Calculated properties

La₂YRhPd₂Sn₃ (Amm2, #38) / r2SCAN meta-GGA (remark: metallic, and in good metals electrons carry most of the heat) / Pugh ratio (K/G) 2.29 / longitudinal sound velocity 4.27 km s⁻¹ / transverse speed of sound 2.24 km s⁻¹ / Debye-averaged speed of sound 2.51 km s⁻¹ / T_Debye 263 K / lower limit of lattice thermal conductivity 0.60 W m⁻¹ K⁻¹
NdAu₃Al₇ (R3̄c, #167) / r2SCAN meta-GGA (remark: metallic, and in good metals electrons carry most of the heat) / Pugh ratio (K/G) 1.55 / longitudinal sound velocity 5.19 km s⁻¹ / transverse speed of sound 3.05 km s⁻¹ / Debye-averaged speed of sound 3.38 km s⁻¹ / T_Debye 383 K / lower limit of lattice thermal conductivity 0.91 W m⁻¹ K⁻¹
HfZr₂Bi₃ (Cmcm, #63) / r2SCAN+rVV10 (remark: metallic, and in good metals electrons carry most of the heat) / Pugh ratio (K/G) 1.67 / longitudinal sound velocity 3.92 km s⁻¹ / transverse speed of sound 2.26 km s⁻¹ / Debye-averaged speed of sound 2.51 km s⁻¹ / T_Debye 257 K / lower limit of lattice thermal conductivity 0.55 W m⁻¹ K⁻¹
Cu₃NbTe₂Se₂ (Cmm2, #35) / r2SCAN+rVV10 / Pugh ratio (K/G) 1.55 / longitudinal sound velocity 3.52 km s⁻¹ / transverse speed of sound 2.07 km s⁻¹ / Debye-averaged speed of sound 2.30 km s⁻¹ / T_Debye 237 K / lower limit of lattice thermal conductivity 0.51 W m⁻¹ K⁻¹